Computed values

| Formula | Space group | System | Theory | Remark | Result |
|---|---|---|---|---|---|
| NbMoS4 | - | sheet, +1.5% uniaxial strain in its plane, at right angles to a shortest lattice vector, other dimensions held | r2SCAN | - | average DOS within approximately ±0.2 eV of the Fermi level 0.425 states/eV per atom |
| Ag2 P1 | P6/mmm, #191 | - | MACE-MPA-0 (machine-learned potential) | doubtful: the cell is unstable against strain in DFT | elastic tensor component C11 112.6 GPa; elastic tensor component C12 132.2 GPa; elastic tensor component C13 71.49 GPa; elastic tensor component C33 212.5 GPa; elastic tensor component C44 -16.44 GPa |
| Al3 Pt2 | P-3m1, #164 | (0001) plane strained biaxially by -2.4%, remaining dimensions unchanged | optB86b-vdW | - | average DOS within approximately ±0.2 eV of the Fermi level 0.167 states/eV per atom; strain energy per atom 22.27 meV atom⁻¹; avg. in-plane stress (+ = tension) -9.713 GPa |
| O1 Te1 W1 | P-6m2, #187 | fixed WOSe cell | rev-vdW-DF2 | - | ⟨dNN⟩ 2.412 angstrom; mean distance d_avg of the 3 nearest atoms from the Te site 2.713 angstrom |